Simulation summary

LDA predicts that C₆H₁₂AgN₂O₈ (space group P1̄, no. 2) (under 2 GPa pressure) (remark: doubtful: the average over energy may be far from the value at the Fermi level itself, and can even change the other way) has a near-Fermi-level density of states (DOS, window half-width ≈ 0.4 eV) of 0.097 states/eV per atom.
PBEsol predicts that La2IrIn8 (space group P4/mmm) (-1% uniaxial strain along [110]) has a near-Fermi-level density of states (DOS, window half-width ≈ 0.4 eV) of 0.401 states/eV per atom, an energy difference ΔE with respect to the unstrained lattice of 0.749 meV per atom and a σ (uniaxial, tension positive) of -0.994 GPa.
PBEsol+SOC predicts that CaIn₄Pt₆Sr (space group P6/mmm, no. 191) (remark: doubtful) has a near-Fermi-level density of states (DOS, window half-width ≈ 0.4 eV) of 0.303 states/eV per atom.
r2SCAN gives Al₂BCNb₄ (space group P312, no. 149) a near-Fermi-level density of states (DOS, window half-width ≈ 0.4 eV) of 0.334 states/eV per atom.